Calculated properties

Q: What does r2SCAN+rVV10 give for a short-circuited IrAl(110)/HfO2(001)/IrAl(110) capacitor with a ferroelectric Pca2_1 film (8 cation planes thick, CsCl-type IrAl strained to fit the film, abrupt single-domain model, polarization counted from cubic fluorite, at the interface that the polarization points away from) (remark: not checked against measurements)?
A: The areal density of contacts from the film's O to the electrode's Al is 7.6 per nm², the shortest length of contacts from the film's O to the electrode's Al is 1.75 Å, the mean length of contacts from the film's O to the electrode's Al is 1.80 Å, the areal density of contacts from the film's O to the electrode's Ir is 6.4 per nm², the shortest length of contacts from the film's O to the electrode's Ir is 2.15 Å and the mean length of contacts from the film's O to the electrode's Ir is 2.19 Å.